First-principles data

formula, space group, system, method, result
zirconium tin sulfide (ZrSn3S8), "R-3m, rhombohedral", "(0001)-plane biaxial strain: +1.5%, cell clamped out of plane", r²SCAN, min. optical phonon freq. at Γ (imag. as negative) 24.07 cm-1
indium aluminum phosphide (In2AlP3), "I-4m2, tetragonal", with the lattice vectors of In2AlAs3, GGA-PBEsol, C33 74.43 GPa; C44 42.22 GPa; Poisson's ratio (Voigt–Reuss–Hill average) 0.186; isotropic aggregate VP 4.907 km s⁻¹; transverse sound velocity vt of the polycrystalline aggregate 3.047 km s⁻¹; Debye temperature from elastic wave velocities 336.3 K
bismuth vanadium sulfide (BiVS4), "P2/m, monoclinic", uniaxial strain ε = +0.75% along [010], PBE+D3(BJ), lattice constant a 5.255 Å; unit-cell parameter b 3.532 Å; lattice parameter c 6.569 Å; mass per unit volume 5.295 g/cc; average nearest-neighbor distance 2.420 Å; minimum distance from Bi to its nearest neighbors 2.719 Å
samarium oxide (SmO), "F-43m, cubic", pressurized to 12 GPa, GGA-PBE, mass per unit volume 7.680 g/cc; average nearest-neighbor distance 2.269 Å; shortest Sm nearest-neighbor distance 2.269 Å